We ran DFT (r2SCAN) on NaAlSiS4 [I-4, #82] (remark: without LO-TO splitting) and found that its highest phonon wavenumber at q = 0 (without LO–TO splitting) is 520 cm-1.
We ran DFT (LDA) on Li5Pt2 [P4/mbm, #127] and found that its net spin moment is 0.00 μB per atom.
We ran DFT (r2SCAN) on Ti2Ta2CuGe [F222, #22] and found that its volume is 16.0 Å3/atom.
When Sc3ZrIn2N2 [P3m1, #156] is calculated with PBEsol with the coupling to phonons, the Sommerfeld constant γ is 11.85 mJ/(mol K²).
When MgIr2B2 [P4/nmm, #129] is calculated with DFT (r2SCAN), the net spin moment is 0.00 μB per atom.
We ran DFT (r2SCAN) on Na2PbHgTe4 [I-42m, #121] and found that its volume is 31.8 Å3/atom.
We ran r²SCAN+rVV10 on Li2Zn2Ga3P5 [I-4m2] and found that its crystal binding energy relative to isolated atoms is 3.33 eV per atom.
We ran phonons alone in r²SCAN, at 300 K on LiPtH2 [R-3m, #166] and found that its electronic mean free path ℓ at T = 300 K calculated with r²SCAN is 33.7 nm.
We ran DFT (r2SCAN) on Cs2PoSeS [C2/m, #12] (remark: without LO-TO splitting) and found that its highest phonon wavenumber at q = 0 (without LO–TO splitting) is 229 cm-1.
We ran r²SCAN, of the electrons alone, at long wavelengths on K2Ca(TeO3)2 [R-3m, #166] and found that its refractive index n is 1.732 and its birefringence Δn is 0.173.
When KFe2As2 [I4/mmm, #139] is calculated with r²SCAN+rVV10, the volume is 21.1 Å3/atom.
When Th3C2As [P63/mmc] is calculated with DFT (r2SCAN), the net spin moment is 0.00 μB per atom.
When RbB6 [Pm-3m] is calculated with DFT (r2SCAN), the formation energy per atom is -0.01 eV per atom.
We ran DFT (r2SCAN) on KNbB2O6 [Cc, #9] and found that its crystal density is 3.12 g cm⁻³, its ΔE vs. competing phases is 8 meV/atom and its crystal binding energy relative to isolated atoms is 6.36 eV per atom.
We ran r²SCAN+rVV10 on K2PtP2 [Cmcm, #63] and found that its crystal density is 4.33 g cm⁻³ and its crystal binding energy relative to isolated atoms is 3.64 eV per atom.
When ordered SrI1.5Br0.5 [Pmc2_1, #26] is calculated with r²SCAN+rVV10, the elastic shear modulus is 9.6 GPa and the Young modulus is 25 GPa.
When PbB2O3F2 [P31m] is calculated with DFT (r2SCAN), the net spin moment is 0.00 μB per atom.
We ran r²SCAN+rVV10 on Ca2HgO2Cl2 [C2/m] and found that its formation energy per atom is -2.35 eV per atom.
We ran DFT-PBEsol on YRu2Si2 [I4/mmm, #139] and found that its resistivity ρ at 300 K is 15.1 uOhm cm.
We ran hybrid DFT (HSE06) on K2UTiO6 [Fm-3m] and found that its theoretical smallest direct band-gap energy E_g,dir is 3.61 eV.
When Sr2GaSbO6 [I4/m] is calculated with DFT (r2SCAN), the net spin moment is 0.00 μB per atom.
We ran DFT (r2SCAN) on CaCu2P2 [P-3m1, #164] and found that its net spin moment is 0.00 μB per atom.
When ScAl(BO3)2 [R-3, #148] is calculated with hybrid DFT (HSE06), the theoretical energy gap is 6.44 eV.
We ran DFT (r2SCAN) on MoNi2B [Pnma] and found that its volume is 10.3 Å3/atom.